Calculated properties

According to r2SCAN+rVV10, one Kr atom in amorphous Si4O5N2 (at one cell's bottleneck, in a ring of 8 Si, 4 N and 4 O atoms, centred 1.77 Å from the nearest atom of the undisturbed glass, closest contact Kr to O 2.53 Å, at the transition state) (remark: a learned potential made the glass) has a Bader effective charge of krypton of 0.03 e, a max. glass-atom displacement of 0.85 Å and a glass strain energy of 2.06 eV.
According to r2SCAN+rVV10, one Kr atom in amorphous ZrO2 (at one cell's bottleneck, in a ring of 5 Zr and 5 O atoms, centred 1.12 Å from the nearest atom of the undisturbed glass, closest contact Kr to O 2.48 Å, at the transition state) (remark: a learned potential made the glass; bonds of the glass change; one of the path's saddles is unconfirmed, so the barrier may be too low; a lower path may be missing) has a Bader effective charge of krypton of 0.03 e, a max. glass-atom displacement of 1.90 Å and a glass strain energy of 3.85 eV.
According to r2SCAN+rVV10, one Kr atom in amorphous AlN (at one cell's lowest site, centred 0.85 Å from the nearest atom of the undisturbed glass, closest contact Kr to Al 2.40 Å, at rest) (remark: a learned potential made the glass; bonds of the glass change) has a Bader effective charge of krypton of -0.16 e, a max. glass-atom displacement of 1.82 Å, a glass strain energy of 1.38 eV and a residual strain energy after gas removal of 0.80 eV.
At the r2SCAN+rVV10 level, one Kr atom in organosilicate glass (SiCOH) with CH3/Si = 1/3 (Si30C10O55H30 model) (at rest in the deepest energy well of a single cell, centered 3.22 Å from the closest atom of the undisturbed matrix, with a closest contact of 3.28 Å between Kr and H) (remark: the glass is a bond-switching model) shows a Bader effective charge of krypton of 0.01 e, a max. glass-atom displacement of 0.07 Å and a glass strain energy of 0.00 eV.
According to r2SCAN+rVV10, one Kr atom in amorphous phosphosilicate with a 1:8 phosphorus-to-silicon atom ratio (represented by Si32P4O74) (at the TS, bottleneck of one cell, ring = 9 Si + 9 O, d(bottleneck center–nearest atom) = 1.37 Å in the unperturbed host, guest–host d_min = 2.73 Å for Kr···O) (remark: the glass is a bond-switching model) has a Bader effective charge of krypton of 0.02 e, a max. glass-atom displacement of 1.99 Å and a glass strain energy of 0.97 eV.
According to r2SCAN+rVV10, one Kr atom in low-density a-SiO2 (at rest in the deepest energy well of a single cell, centered 3.42 Å from the closest atom of the undisturbed matrix, with a closest contact of 3.44 Å between Kr and O) (remark: the glass is a bond-switching model) has a Bader effective charge of krypton of 0.01 e, a max. glass-atom displacement of 0.03 Å and a glass strain energy of 0.00 eV.
According to r2SCAN+rVV10, one Kr atom in amorphous SiBCN with 8% H (modelled as Si28B24N54C8H10) (at one cell's lowest site, centred 2.92 Å from the nearest atom of the undisturbed glass, closest contact Kr to H 2.93 Å, at rest) (remark: the glass is a bond-switching model) has a Bader effective charge of krypton of 0.00 e, a max. glass-atom displacement of 1.49 Å and a glass strain energy of -0.03 eV.
At the r2SCAN+rVV10 level, one Kr atom in fluorine-doped silicate glass (SiOF) with 7 at% F (Si36F8O68 supercell) (at rest in the deepest energy well of a single cell, centered 3.07 Å from the closest atom of the undisturbed matrix, with a closest contact of 3.13 Å between Kr and F) (remark: the glass is a bond-switching model) shows a Bader effective charge of krypton of 0.02 e, a max. glass-atom displacement of 0.10 Å and a glass strain energy of 0.01 eV.